formula & symmetry & system & method & VBM depth below vacuum [eV] & experimental value \\
\hline
HfSSe & - & 2D form & r2SCAN meta-GGA & 6.16 & - \\
(100)-oriented LaTeF surface & P4/nmm & 4.3 Å thick & DFT (PBEsol) & 5.45 & - \\
γ-indium monoselenide & - & 2D form, 3-layer stack & HSE06 hybrid DFT & 5.86 & - \\
(110)-oriented B1 sodium bromide surface & - & 6.3 Å thick & DFT-LDA & 5.92 & - \\
(111)-oriented cuprite-type silver(I) oxide surface & - & 10.9 Å thick & DFT-LDA & 5.38 & - \\
hübnerite (manganese(II) tungstate) & - & (001) surface, 5.0 Å thick & PBE+U & 6.66 & - \\
molybdenum disulphide & - & 2D form & revPBE & 5.73 & - \\
(010)-oriented α-tin(II) sulfide surface & - & 8.1 Å thick & DFT-LDA & 5.34 & SnS (Pnma): ionisation energy 4.71 eV (single crystal, 300 K, XPS) \\